{"formula": "bare Ru(0001)", "case": "reaction Ru(tmm)(CO)3 → Ru(tmm)(CO)2* + CO* (Ru(tmm)(CO)3 = tricarbonyl(trimethylenemethane)ruthenium) at a full inhibitor layer of HCOOH (bound by HCOOH → CHO2* + ½ H2; 7.6 per nm²), less one molecule per cell,, 1.57 nm² cell", "xc": "rev-vdW-DF2//r2SCAN+rVV10", "remark": "not checked against measurements; the inhibitors move aside, over an unknown barrier; the top may be a constrained point on the way into the layer", "transition-state energy relative to the separated reactants [eV]": 0.08, "increase in TS energy caused by the inhibitor, relative to the uninhibited surface, each at its best site [eV]": 3.42}
{"formula": "a-SiO₂ slab with 4.1 surface OH per nm²", "case": "reaction O-H* + RuO4 → O-RuO3(OH)* at a full inhibitor layer of 1,2,4-triazole (bound by triazole + OH* → C2H2N3* + H2O; 3.4 per nm²), 1.45 nm² cell", "xc": "optB88-vdW//r2SCAN+rVV10", "remark": "not checked against measurements; an unconfirmed saddle; one patch of a glass that a learned potential made; the slab has a lower form", "transition-state energy relative to the separated reactants [eV]": 1.07, "activation energy Ea referenced to the adsorbed state [eV]": 1.60, "increase in TS energy caused by the inhibitor, relative to the uninhibited surface, each at its best site [eV]": 0.54}
{"formula": "bare W(110)", "case": "reaction [CHO2]* + HfCp(NMe2)3 → NMe2* + [CHO2]Hf(C5H5)(NMe2)2* (HfCp(NMe2)3 = (cyclopentadienyl)tris(dimethylamido)hafnium) at a full inhibitor layer of HCOOH (bound by HCOOH → CHO2* + ½ H2; 7.4 per nm²), less one molecule per cell,, 1.48 nm² cell", "xc": "optB88-vdW//r2SCAN+rVV10", "remark": "not checked against measurements; an unconfirmed saddle", "transition-state energy relative to the separated reactants [eV]": 1.65, "activation energy Ea referenced to the adsorbed state [eV]": 2.83}
{"formula": "a-Al₂O₃ slab with 7.2 surface OH per nm²", "case": "reaction O-H* + MoO2Cl2 → O-MoO2Cl* + HCl at a full inhibitor layer of hexanethiol (bound by HexSH + OH* → C6H13S* + H2O; 4.5 per nm²), less one molecule per cell,, 1.11 nm² cell", "xc": "optB88-vdW//r2SCAN+rVV10", "remark": "not checked against measurements; from a constrained structure, not a true saddle; one patch of a glass that a learned potential made; the slab has a lower form", "transition-state energy relative to the separated reactants [eV]": 0.32, "activation energy Ea referenced to the adsorbed state [eV]": 0.96}
{"formula": "amorphous Si3N4 with 4.3 NH2 and 4.3 NH per nm², carrying the product of N-H* + Ru(EtCp)(dmpd) → N-Ru(EtCp)* + Hdmpd", "case": "reaction Ru(EtCp)* + H2 → RuH(EtCp)* + H* (with that H on an atom that held the fragment), 1.16 nm² cell", "xc": "r2SCAN+rVV10", "remark": "not checked against measurements; a higher saddle may lie on the way; an unconfirmed saddle; its edge-sharing tetrahedra may be unusually reactive; one patch of a glass that a learned potential made; the precursor's own reaction is doubtful; the reference surface relaxed to a lower form; the slab has a lower form", "transition-state energy relative to the separated reactants [eV]": 0.62}
{"formula": "a-HfO₂ slab with 6.7 surface OH per nm²", "case": "reaction O-[C3H9Si]* + Hf(NMe2)4 → O-Hf(NMe2)3* + [C3H9Si]NMe2 (Hf(NMe2)4 = tetrakis(dimethylamido)hafnium) at a full inhibitor layer of (diethylamino)trimethylsilane (bound by SiMe3(NEt2) + H* → SiC3H9* + C4H11N; 2.5 per nm²), 1.19 nm² cell", "xc": "ωB97M-V//r2SCAN+rVV10", "remark": "not checked against measurements; an unconfirmed saddle; one patch of a glass that a learned potential made; other bonds change too", "transition-state energy relative to the separated reactants [eV]": 0.65, "activation energy Ea referenced to the adsorbed state [eV]": 1.66}